* AgInSnS4 (211) surface (Imma): r2SCAN+rVV10 surface energy 0.61 J/m2
* dysprosium cobaltate (Pnma): r2SCAN+U density 8.77 g/cm³